Calculated properties

rhombohedral NbTiCSi [No. 160] | DFT (LDA) | electronic density of states near the Fermi level (within about 0.2 eV): 0.595 states/eV per atom | mean Fermi speed: 4.053 10⁵ m/s
CsCl-type RhY, uniaxial strain ∥ [001]: -0.75% | DFT (LDA) | electronic density of states near the Fermi level (within about 0.2 eV): 0.526 states/eV per atom | energy difference ΔE with respect to the unstrained lattice: -0.070 meV per atom | σ_uniaxial (tensile > 0): -0.204 GPa
Pt2ZrGeN4 [Cm] | DFT-PBEsol | electronic density of states near the Fermi level (within about 0.2 eV): 0.477 states/eV per atom
monoclinic In5N2Sb2As [No. 5] | WC (remark: doubtful) | electronic density of states near the Fermi level (within about 0.2 eV): 0.024 states/eV per atom
orthorhombic VWTiN3 [No. 44] | AM05 | electronic density of states near the Fermi level (within about 0.2 eV): 0.604 states/eV per atom
ScInTe2H2 [Pmm2] | DFT (LDA) (remark: doubtful: the k-mesh, or the interpolation on it, may be too coarse) | electronic density of states near the Fermi level (within about 0.2 eV): 0.223 states/eV per atom
Ir2Pd2GeSi [P3m1], +0.5% biaxial strain in the (10-10) plane | DFT-PBE | electronic density of states near the Fermi level (within about 0.2 eV): 0.541 states/eV per atom | energy difference ΔE with respect to the unstrained lattice: 0.320 meV per atom | average in-plane stress (tensile positive): 0.712 GPa
tetragonal Ni3Pt2Fe2 [No. 139] | DFT-PBEsol | electronic density of states near the Fermi level (within about 0.2 eV): 1.266 states/eV per atom | degree of spin polarisation around EF: -68.52 % | maximum atom-resolved spin moment: 2.808 μB
TiWC2 [P4/mmm] | revPBE | electronic density of states near the Fermi level (within about 0.2 eV): 0.385 states/eV per atom | mean Fermi speed: 6.887 10⁵ m/s | Voigt–Reuss–Hill shear modulus: 215.1 GPa | Hill Young's modulus EH: 523.5 GPa | elastic constant C11: 576.4 GPa | elastic constant C12: 218.8 GPa
monoclinic NiPd2PtGe4 [No. 6], (001) biaxial strain, ε = -3% | AM05 | electronic density of states near the Fermi level (within about 0.2 eV): 0.338 states/eV per atom | energy difference ΔE with respect to the unstrained lattice: 18.20 meV per atom | average in-plane stress (tensile positive): -6.352 GPa
tetragonal TiHfS4 [No. 119], at a pressure of 5 GPa | DFT-PBEsol (remark: doubtful) | electronic density of states near the Fermi level (within about 0.2 eV): 0.146 states/eV per atom
TaHfSe2Te2, 2D slab, uniaxial strain of +2% parallel to the shortest primitive vector | DFT-PBE | electronic density of states near the Fermi level (within about 0.2 eV): 0.470 states/eV per atom
tetragonal Ni2YSi2 [No. 139] | DFT-PBEsol | electronic density of states near the Fermi level (within about 0.2 eV): 0.607 states/eV per atom
monoclinic SiSn [No. 8], uniaxial strain ∥ [010]: -1% | DFT-PBE | electronic density of states near the Fermi level (within about 0.2 eV): 0.065 states/eV per atom
B2 MnPd | DFT-PBEsol (remark: not the ground state) | electronic density of states near the Fermi level (within about 0.2 eV): 0.553 states/eV per atom | mean Fermi speed: 6.031 10⁵ m/s | degree of spin polarisation around EF: -40.92 % | maximum atom-resolved spin moment: 3.902 μB [measured: MnPd (CuAuI type, P4/mmm): ordered moment 4.4 μB (for Mn, 298 K, neutron diffraction)]
hexagonal SiPb [No. 186], at a pressure of 2 GPa | rSCAN | electronic density of states near the Fermi level (within about 0.2 eV): 0.032 states/eV per atom
Ni3AgCuIn [P-6m2], at 10 GPa | PW91 | electronic density of states near the Fermi level (within about 0.2 eV): 0.591 states/eV per atom
hexagonal MoLa2N2O2 [No. 187], at a pressure of 20 GPa | DFT-PBEsol (remark: doubtful) | electronic density of states near the Fermi level (within about 0.2 eV): 0.356 states/eV per atom | degree of spin polarisation around EF: -11.91 % | maximum atom-resolved spin moment: 0.775 μB
tetragonal Pd2LaGe2 [No. 139] | DFT-PBE | electronic density of states near the Fermi level (within about 0.2 eV): 0.551 states/eV per atom
tetragonal ZnHf4Si [No. 97] | DFT-PBE | electronic density of states near the Fermi level (within about 0.2 eV): 1.023 states/eV per atom
tetragonal cupric oxide [No. 131], uniaxial strain ∥ [100]: +1% | DFT-PBEsol | electronic density of states near the Fermi level (within about 0.2 eV): 0.542 states/eV per atom | mean Fermi speed: 3.045 10⁵ m/s | energy difference ΔE with respect to the unstrained lattice: 0.390 meV per atom | σ_uniaxial (tensile > 0): 1.303 GPa
hexagonal SnPbNa2O4 [No. 187] | DFT-PBE | electronic density of states near the Fermi level (within about 0.2 eV): 0.087 states/eV per atom
tetragonal NbW7 [No. 115], uniaxial strain ∥ [100]: +1.6% | DFT-PBEsol (remark: doubtful) | electronic density of states near the Fermi level (within about 0.2 eV): 0.450 states/eV per atom
tetragonal AlZr2 [No. 140] | MS2 | electronic density of states near the Fermi level (within about 0.2 eV): 1.065 states/eV per atom